DFT results

r2SCAN+rVV10 predicts that fluorine substituting for sulfur in a free-standing black-phosphorus-like puckered SnS monolayer (remark: one charge is never the lowest in HSE06 (negative U); such values missed their lab check) has a (0/+) donor level above the valence band of 1.35 eV, a (0/+) donor level below the conduction band of 0.52 eV, a CTL (+1/0) w.r.t. vacuum of -3.60 eV, a (-/0) acceptor level above the valence band of 1.25 eV, a (-/0) acceptor level below the conduction band of 0.61 eV and a CTL (0/-1) w.r.t. vacuum of -3.70 eV.
r2SCAN gives oxygen vacancy (V_O) in amorphous indium zinc oxide with In:Zn = 1:1 (sample size 25 (sites that can act as electron traps), Fermi level at E_C) (remark: a learned potential made the glass; not checked against measurements) a proportion of sites with a stable charge of +2 of 92 % and a proportion of sites with a stable charge of 0 of 8 %.
r2SCAN predicts that cubic BN (F-43m) with C on 3.12% of the N sites (2.7×10²¹ cm⁻³) (periodic array of neutral dopants, at the undoped r2SCAN lattice, site symmetry -43m) (remark: not checked against measurements; another form is close in energy, and other methods may prefer it) has an interatomic distance from C averaged over its first nearest neighbors (1NN) of 1.569 angstrom, a distance of C from the ideal lattice position of 0.00 angstrom, an avg. NN bond length of the replaced host atom (undoped) of 1.563 angstrom, a ⟨Δa/a⟩ expected on full cell relaxation of 0.168 %, a Δa/a per unit doping concentration of 0.63 Å³ and a theoretical band gap change due to dopant-induced lattice strain alone of -0.007 eV.
PW6B95-D3(BJ)//ωB97X-D3(BJ) gives the gas-phase ligand exchange Ti(CH3)Cl3 + AlCl3 → TiCl4 + Al(CH3)Cl2 (remark: not checked against measurements) a molar reaction enthalpy Δ_rH at T = 298 K of -19.1 kJ mol⁻¹.